Computed values

* alpha-Sb$_{2}$Te$_{3}$, $\mathrm{P_{Sb}}$: r2SCAN+rVV10 distance from the P atom to its nearest neighbour, Te (charge 0) 2.63 Å, displacement of the P atom from the lattice site (charge 0) 0.13 Å
* O-site N in amorphous In-Ga mixed oxide ([In]:[Ga] = 1:5), at an O site with original Ga–O bond lengths of 1.89, 1.93, 2.06 and 2.28 Å: DD-PBE0 (remark: a learned potential made the glass; not checked against measurements, and a related check on crystals missed; one site in one model; includes a lasting rearrangement of the glass) transition level below conduction band (+1/-1) 1.96 eV, transition level above valence band (+1/-1) 2.38 eV
* reaction AlHF(g) + e⁻ → AlH⁺(g) + F(g) + 2e⁻: r2SCAN-D4//ωB97X-D3(BJ) (remark: not checked against measurements) thermochemical threshold energy at 0 K 13.57 eV
* gaseous SnFBr2⁺, singlet, cation of: dibromofluorotin: ωB97X-D3(BJ) Sn-F distance 1.862 Å, Sn-Br distance (center to ligand) 2.345 Å, Br-Sn-Br angle 130 degrees, Br-Sn-F angle 115 degrees
* amorphous form of InGaZnO$_{4}$, Ga atom (bonded to 4 O and 1 H; to 4 O without the defect; 1.74 Å from the defect) at an O vacancy holding one H (charge -1; as H on metal; the missing O was bonded to 2 Ga and 1 Zn; nearest metals Ga at 1.9 Å, Zn at 2.1 Å, Ga at 2.7 Å, Ga at 3.1 Å and Zn at 3.4 Å): DFT (r2SCAN) (remark: not checked against measurements; a learned potential made the glass; it may ionize in a larger cell; metals trap two of the electrons, and in HSE06 such forms are almost never as stable as charge +1; without the cell's charged background, about 0.2 eV higher per unit of positive charge; with the core hole its sign may differ) initial-state Ga 1s binding-energy shift (relative to its element's mean in the defect-free film) 0.15 eV, initial-state Ga 1s binding-energy shift (relative to the same atom without the defect) 0.26 eV
* amorphous SiO2 with 4.1 OH per nm², reaction O-H* + MoF6 → O-MoF5* + HF at a full inhibitor layer of acetic acid (bound by AcOH + OH* → C2H3O2* + H2O; 3.4 per nm²), 1.45 nm² cell: r2SCAN+rVV10 (remark: one patch of a glass that a learned potential made; the slab has a lower form) Bader charge of the reacting O atom at the transition state -1.39 e, Bader charge of the reacting H atom at the transition state 0.71 e, Bader charge of the reacting Mo atom at the transition state 3.16 e, Bader charge of the reacting F atom at the transition state -0.69 e
* In-Ga-O in the amorphous phase (In:Ga at. ratio 1:2), H atom (neighbours In at 1.77 Å (which has 5 O), In at 2.10 Å (5 O); nearest O at 2.48 and 2.65 Å) at an O vacancy holding one H (charge -1; as H on metal; the missing O was bonded to 4 In; nearest metals In at 2.0 Å, In at 2.1 Å, In at 2.2 Å, In at 2.8 Å and Ga at 3.3 Å): DFT (r2SCAN) (remark: such values missed their lab check, which had only other elements; a learned potential made the glass; metals trap two of the electrons, and in HSE06 such forms are almost never as stable as charge +1) quadrupole coupling C_Q of ²H 0.055 MHz, field-gradient asymmetry η 0.41
* amorphous Si$_{3}$N$_{4}$ surface with 4.3 NH$_{2}$ nm⁻² and 4.3 NH nm⁻², imidazole adsorbed, 1.16 nm² periodic slab model: transition-state theory on rev-vdW-DF2//r2SCAN+rVV10 (remark: not checked against measurements; one patch of a glass that a learned potential made; the slab has a lower form) Arrhenius activation energy of molecular desorption (250 °C) 0.78 eV, log10 of the rate constant of molecular desorption in s⁻¹ (150 °C) 7.8, log10 of the rate constant of molecular desorption in s⁻¹ (250 °C) 9.6, log10 of the rate constant of molecular desorption in s⁻¹ (350 °C) 10.8, log10 of the rate constant of molecular desorption in s⁻¹ (450 °C) 11.6
* pristine Ru(0001), reaction [C2H2N3]H* + Hf(NMe2)4 → [C2H2N3]Hf(NMe2)3* + HNMe2 (Hf(NMe2)4 = tetrakis(dimethylamido)hafnium) at a full inhibitor layer of 1,2,4-triazole (bound by triazole → C2H3N3*; 3.8 per nm²), less one molecule per cell,, 1.57 nm² periodic slab model: optB88-vdW//r2SCAN+rVV10 (remark: not checked against measurements; the separated products may be too high) reaction energy (from the separated reactants to the separated products) -1.49 eV
* a free-standing (101) film of 12 cation layers cut from non-polar orthorhombic (Pbcn) ZrO2, indexed on a 5.0 × 5.6 × 5.2 Å cell, bare: r2SCAN+rVV10 (remark: this method missed its lab check; the Pbcn crystal isn't quite a minimum; the film left that phase as it relaxed, and what it became depends on the search) change from the bulk in the spacing between cation layers 1 and 2 (counted from the surface, mean of both faces) -46.5 %, change from the bulk in the spacing between cation layers 2 and 3 (counted from the surface, mean of both faces) 43.3 %, change from the bulk in the spacing between cation layers 3 and 4 (counted from the surface, mean of both faces) -38.8 %, change from the bulk in the spacing between cation layers 4 and 5 (counted from the surface, mean of both faces) 38.0 %, change from the bulk in the spacing between cation layers 5 and 6 (counted from the surface, mean of both faces) -36.5 %, change from the bulk in the spacing between cation layers 6 and 7 (counted from the surface, mean of both faces) 37.0 %
* Al/Ni-terminated NiAl(110) with adsorbed HF: r2SCAN+rVV10//rev-vdW-DF2 (remark: the same calculation in rev-vdW-DF2 missed its lab check on binding energies) harmonic free energy of adsorption at 10 Pa (200 °C) 0.66 eV, harmonic free energy of adsorption at 10 Pa (300 °C) 0.85 eV, harmonic free energy of adsorption at 10 Pa (400 °C) 1.03 eV
* Mo(110) slab with a p(2×1) array of O adatoms in threefold-coordinated hollows (½ monolayer), surface O atom (bonded to 3 Mo, and to Hf of the adsorbate; 0.2 Å above the adsorbate-free surface's top heavy atom; one of 2 alike) beside reacted HfCp(NMe2)3 (split into C9H17HfN2 (on Mo and O) and C2H6N (on Mo)), at a coverage of 0.89/nm²: r2SCAN+rVV10 (remark: other products may be lower) shortest bond length O-Mo 2.07 Å, longest bond length O-Mo 2.15 Å, bond length O-Hf (to the adsorbate) 2.19 Å
* reaction SiH4* → SiH3* + H* on Si-terminated CoSi2(111) precovered with 3.6 CO per nm², periodic surface cell of 1.12 square nanometres: optB88-vdW//rev-vdW-DF2 (remark: the same calculation in rev-vdW-DF2 missed its lab check on clean surfaces' barriers; the clean surface's value is doubtful) energy of the transition state less that on the clean surface, both relative to the gas 0.67 eV
* gaseous [Li(OtBu)]2: PBE0-D3(BJ) Li-O distance (centre to ligand) 1.773 Å, intrinsic atomic orbital charge on the central Li 0.87 e, Bader charge on the central Li 0.90 e, distance between the two central atoms 2.243 Å
* (100) surface of Si$_{0.5}$Ge$_{0.5}$ in the 2×1 reconstruction with one F at each end of every dimer, etch step F2(g) → F (on a further Si) + F (on the site's own Si and its neighbour Ge), with the surface's Si-Ge parted (the first reaction of F2 near the Si-Si back bond of (*Ge)(*GeF)(*Si)SiF), at a site with one Si that starts bonded to F at 1.59, Si at 2.35, Ge at 2.39 and Ge at 2.47 Å, 1.22 nm² cell: r2SCAN+rVV10 (remark: this method missed its lab check on barriers; another bond may react more easily; one random arrangement of the alloy; the saddle may be that of another motion) activation barrier (from the adsorbed state) 0.09 eV, transition-state energy (relative to the separated reactants) -0.16 eV, reverse barrier 6.65 eV, overall barrier (largest rise from any state to a later one) 0.09 eV
* amorphous indium gallium zinc oxide with an atomic ratio of In:Ga:Zn = 10:1:1, H atom (neighbours In at 1.81 Å (which has 4 O), In at 2.14 Å (5 O), In at 2.38 Å (5 O); nearest O at 2.43 and 2.78 Å) at an O vacancy holding one H (charge -1; as H on metal; the missing O was bonded to 4 In; nearest metals In at 2.2 Å, In at 2.2 Å, In at 2.2 Å, In at 2.3 Å and In at 3.6 Å): DFT (r2SCAN) (remark: such values missed their lab check, which had only other elements; a learned potential made the glass; it may ionize in a larger cell; metals trap two of the electrons, and in HSE06 such forms are almost never as stable as charge +1) quadrupole coupling C_Q of ²H 0.054 MHz, field-gradient asymmetry η 0.30